Calculated properties

r2SCAN predicts that FeIr5 [Cmmm] (+2.4% uniaxial strain along [100]) has a magnetic moment of 0.00 μ_B/atom.
rVV10 predicts that Br2ICl [C2/m] (remark: doubtful: it relaxed to a cell whose proportions differ from the given one's by over 8%) has a computed band gap E_g of 0.90 eV.
HSE06 gives monoclinic Ca₄YScSe₆ [C2/m] a N(E) within ~0.4 eV of E_F of 0.306 states/eV per atom, an ω_max(Γ) of the simulation cell of 229.4 cm⁻¹ and a mixing energy relative to Ca₂ScSe₃ and Ca₂YSe₃ in the Immm structure of 1.048 meV/atom.
SCAN gives orthorhombic BaZn₂Ge₂ [Fmmm] a computed band gap E_g of 0.00 eV.